Formula  Case  Theory  Remark  Work function Φ of the adsorbate/substrate system [eV]
bare Pt(111)  adsorbed product of the step MoO2Cl2 → MoO2Cl* + Cl*, coverage 0.94 per nm²  r2SCAN on r2SCAN+rVV10 geometries  the program warned about the relaxation's electronic state; the product may have lower forms  5.87